Simulation summary

Crystal  Space group  Method  Co–P nearest-neighbor distance [Å]  La–P nearest-neighbor distance [Å]
LaCo5P2  Immm  r²SCAN  2.12  2.98